Calculated properties

According to AFQMC, beryllium carbide (Be₂C₃) (space group Pnnm) has a cohesion energy of 5.625 eV atom⁻¹. According to AFQMC, lithium magnesium zinc arsenide (Li₂MgZnAs₂) (space group P4̄m2) has a cohesion energy of 2.748 eV atom⁻¹. At the AFQMC level, wurtzite BSb shows a cohesion energy of 4.146 eV atom⁻¹. According to AFQMC, Ba₂H₃Br (space group P3̄m1) has a cohesion energy of 3.182 eV atom⁻¹. At the AFQMC level, CsSbSTe (space group R3m) shows a cohesion energy of 2.925 eV atom⁻¹. According to AFQMC, lead tin selenide (PbSnSe₂) (space group Cm) has a cohesion energy of 3.493 eV atom⁻¹. According to AFQMC, magnesium selenide (MgSe) (space group Cmc2₁) has a cohesion energy of 3.595 eV atom⁻¹. Experimentally, MgSe (phase not stated) has a cohesive energy of 662 kJ/mol (heats of formation). At the AFQMC level, Mg₂NCl (space group R3̄m) shows a cohesion energy of 3.755 eV atom⁻¹. According to AFQMC, sodium lithium beryllium arsenide (NaLiBe₂As₂) (space group P3̄m1) has a cohesion energy of 3.152 eV atom⁻¹. At the AFQMC level, calcium beryllium zinc telluride (CaBeZnTe₃) (space group P3m1) shows a cohesion energy of 3.061 eV atom⁻¹. At the AFQMC level, SrO2 (space group Immm) shows a cohesion energy of 4.480 eV atom⁻¹. According to AFQMC, ordered K₀.₅Na₀.₅C (space group Pmmn) has a cohesion energy of 4.178 eV atom⁻¹. At the AFQMC level, zinc-blende CdSe (space group F4̄3m) shows a cohesion energy of 2.588 eV atom⁻¹. Measurements on CdSe (P63mc) find a cohesive energy of 2.46 eV per atom (Born-Haber cycle). At the AFQMC level, ordered Al₀.₇₅In₀.₂₅O (space group Amm2) shows a cohesion energy of 5.375 eV atom⁻¹. According to AFQMC, 2H-ZnSe has a cohesion energy of 2.880 eV atom⁻¹. In the lab, ZnSe (F-43m) shows a cohesive energy of 2.58 eV per atom (printed per chemical bond, four bonds per atom pair). At the AFQMC level, CdInPS (space group R3m) shows a cohesion energy of 3.133 eV atom⁻¹.